DFT results

compound	case	functional	remark	⁶⁷Zn quadrupolar coupling constant C_Q [MHz]
amorphous InZnO_x (In/Zn = 1/2)	Zn atom (bonded to 4 O; 2.09 Å from the defect) at an O vacancy holding one H (charge +1; as H on metal; the missing O was bonded to 5 Zn; nearest metals Zn at 1.9 Å, Zn at 2.0 Å, Zn at 2.1 Å, Zn at 2.4 Å and Zn at 2.5 Å)	LAK on r2SCAN geometries	such values missed their lab check; a learned potential made the glass	23.3
amorphous In-Zn oxide (In:Zn = 1:5)	Zn atom (bonded to 4 O; 3.46 Å from the defect) at an O vacancy (charge +2; the missing O was bonded to 4 Zn; nearest metals Zn at 2.1 Å, Zn at 2.4 Å, Zn at 2.5 Å, Zn at 3.1 Å and Zn at 3.2 Å)	HSE06 on r2SCAN geometries	such values missed their lab check; a learned potential made the glass; includes a lasting rearrangement of the glass	23.5